Ge2SnSi5 (R3m, No. 160); DFT (PBEsol); volume 22.3 Å3/atom
iron monoboride (Cmcm, No. 63), (001) face, 7.4 Å thick film; DFT (PBEsol); workfunction 5.13 eV; vs experiment: FeB (Pnma): work function 3.6 eV
WMo3STe7 (Pm, No. 6); PBE+D3(BJ); lattice constant a 6.295 Å; lattice parameter b 3.409 Å; c 13.38 Å
α-LiAlO2 (R-3m), neutral O vacancy, under -0.75% of biaxial strain in the (0001) plane ({111} on the underlying cubic axes), 28-atom cell, from the pure elements; DFT (PBEsol); energy of formation 6.91 eV
AgFeAs (P4/nmm, No. 129), (001) face, 18.3 Å thick film; DFT (PBE) (remark: doubtful); workfunction 3.51 eV
AuAg3 (P63/mmc, No. 194), (0001) face, 4.7 Å thick film; PET-MAD-S 1.6 (machine-learned potential); E_surf 0.89 J/m2
TaPtS2Se2 (P-3m1, No. 164), neutral S vacancy (V_S), 24-atom cell, μ_i = μ_i(pure element); MACE-MPA-0 (machine-learned potential) (remark: doubtful: it includes the strain energy of another functional's geometry); energy of formation 1.51 eV
scandium sesquioxide (R-3c, No. 167), (0001) face, 4.7 Å thick film; DFT (PBEsol); E_surf 1.57 J/m2
tetragonal YOCl (P4/nmm), (100) surface, 3.9 Å film; DFT (PBE); ionization potential (IP) 7.21 eV
Sn2Ge2H, ultrathin sheet, outermost H replaced by Cl; r²SCAN+rVV10; ionization potential (IP) 6.30 eV
Li7AgAuN3 (R3m, No. 160); PET-MAD-S 1.6 (machine-learned potential) (remark: doubtful: the cell and its end members may not have kept one structure); formation energy referenced to the R-3m phases of Li7Ag2N3 and Li7Au2N3 -3.714 meV atom⁻¹
CaMnZn2 (P4/nmm, No. 129); DFT (PBEsol); volume 19.7 Å3/atom
WMoSe2S2 (P3m1, No. 156), Bi at the Se position (Bi_Se) (next to 3 W), sublattice concentration 1/8; DFT (PBEsol) (remark: doubtful: the moment doesn't fit the electron count, so bands are partly filled on this k-mesh); total spin moment per cell 0.588 μB; maximum local spin moment 0.059 μB
aluminum orthoniobate (P21, No. 4), (100) face, 9.7 Å thick film; r2SCAN meta-GGA; ionization potential (IP) 7.80 eV
Rh3Al (P63/mmc, No. 194); WC; DOS within ~0.4 eV of E_F 0.988 states/eV per atom
SrAl4 (I4/mmm, No. 139), neutral Sr vacancy (V_Sr), cell size N_atoms = 45; TPSS; DOS within ~0.4 eV of E_F 0.297 states/eV per atom
hexagonal rhenium diboride, neutral H at an interstitial site (H_i), 24-atom supercell, Re-rich conditions; MACE-MPA-0 (machine-learned potential); energy of formation 0.78 eV
Al5P2As2Sb (Imm2, No. 44), neutral P vacancy (V_P) (site 2 of 2), 30-atom cell, μ_i = μ_i(pure element); DFT (PBEsol) (remark: doubtful); energy of formation 4.11 eV
TiGeSi (Fdd2); PET-OMat-S (machine-learned potential); volume 15.2 Å3/atom
CoNiSi4 (R-3m), (11-20) surface, 5.7 Å film; DFT (PBE) (remark: doubtful: it includes the strain energy of another functional's geometry); E_surf 1.56 J/m2
Sn2Si3C5 (P3m1, No. 156); SevenNet-0 (machine-learned potential); enthalpy of formation 0.30 eV atom⁻¹
Y2CdS4 (I41/amd, No. 141), Tl at the Cd position (Tl_Cd), sublattice concentration 1/4; r²SCAN+SOC (remark: doubtful: it includes the strain energy of another functional's geometry); energy of substitution 1.44 eV
chalcopyrite silver aluminum ditelluride; PW91; hole effective mass (harmonic mean over directions) 0.262 mₑ
ScInSe3 (P3m1, No. 156), ultrathin sheet, 3 monolayers; r²SCAN+rVV10 (remark: doubtful); workfunction 3.50 eV